First-principles data

DFT (r2SCAN) run on V4ZnAlN2 (P-6m2) finished: V/N = 11.6 Å3/atom
DFT (r2SCAN) run on Sc3RuAl2 (P4/mmm) finished: R(450 nm) = 52 %, R(550 nm) = 55 %, R(633 nm) = 57 %, R(650 nm) = 57 %
DFT (r2SCAN) run on Ba2PbO3 (P-1) finished: occupation n_5p per Ba atom = 5.9, DOS-weighted average of E − E_VBM over occupied Ba 5p states = -11.11 eV, occupation n_6s per Pb atom = 1.6, DOS-weighted average of E − E_VBM over occupied Pb 6s states = -6.02 eV, occupation n_6p per Pb atom = 1.4, DOS-weighted average of E − E_VBM over occupied Pb 6p states = -1.90 eV
DFT (r2SCAN) run on FeIr3 (Cmmm), 193Ir Mössbauer spectrum finished: average Mössbauer isomer shift (IS) referenced to iridium metal = 0.33 mm/s